Simulation summary

compound; symmetry; system; functional; E_vac − E_F [eV]
Ni7Mo6; R-3m; (10-11) slab, 12.1 Å film; HSEsol; 4.5
PdBi2; Fm-3m; (1 1 0) slab, 14.3 Å film; GGA-PBEsol; 4.3
AlGa3Ba; I4mm; (1 0 0) slab, 13.6 Å film; N12; 3.2
Ga2PtRhCa; P4/nmm; (1 0 0) slab, 8.5 Å film; v2-sregTM; 4.1
AlZnZr2; -; slab model of the (100) surface, about 11 Å thick ({110} on the underlying tetragonal axes), with In for the outermost Al; GGA-PBEsol; 3.9
RuMnCaGe2; I-4m2; (1 0 0) slab, 6.0 Å film; GGA-PBEsol; 4.1
Pt2Nb; Immm; (1 1 0) slab, 6.8 Å film; GGA-PBEsol; 4.8
Au3Sn2Sb; C2/c; (110) surface, 13.1 Å film; r²SCAN; 4.5